Simulation summary

At the the study of adsorption in the RPA (on RPBE's orbitals and structures) level, DyPd5Ge(001) (space group P4/mmm, No. 123) shows an energy of on-top H relative to its most favourable other adsorption site in the random phase approximation of 0.28 eV.

According to the study of adsorption in the RPA (on RPBE's orbitals and structures), MgPd2Si(130) (space group Cmcm, No. 63) has an energy of on-top H relative to its most favourable other adsorption site in the random phase approximation of 0.20 eV.